Simulation summary

r²SCAN, for the best-conducting or the mean polarisation predicts that La3In7 (Cmmm) has an energy of the first plasmon for the polarisation of highest conductivity or averaged over polarisations of 11.75 eV.
r²SCAN, for the best-conducting or the mean polarisation gives CrPdO2 delafossite (remark: above a zero of ε1 at 1.65 eV that is too damped to count) an energy of the first plasmon for the polarisation of highest conductivity or averaged over polarisations of 10.41 eV.